Computed values

Ga₂AlPAs₂ (I4̄m2, tetragonal) by PET-MAD-S 1.6 (machine-learned potential) => B0 69 GPa
InAlGa2TeSe3 (Cm) by rVV10 => B0 27 GPa
Ta2TiFe3Co3Si3 (Imm2) by PET-OMat-S (machine-learned potential) => B0 221 GPa
AuO (P4₂/mmc, tetragonal) by PBEsol => B0 148 GPa
TiAuAl (I4mm) by PET-OMAD-S (machine-learned potential) => B0 129 GPa
TaIrCoAl (R3m) by PBEsol => B0 238 GPa
K₂Li₂ZrSe₄ (C222, orthorhombic) by PBEsol => B0 17 GPa
MgHfIrTl (F4̄3m, cubic) by LDA => B0 163 GPa
Pb2SnS3 (P-3m1) by PBEsol => B0 60 GPa
BeZnCdTe₃ (Cc, monoclinic) by SevenNet-0 (machine-learned potential) => B0 43 GPa
Cs₂TeS₂ (Cmc2₁, orthorhombic) by PBEsol => B0 16 GPa
Ca₂Pd₃Zn (R3̄m, rhombohedral) by MACE-MPA-0 (machine-learned potential) => B0 74 GPa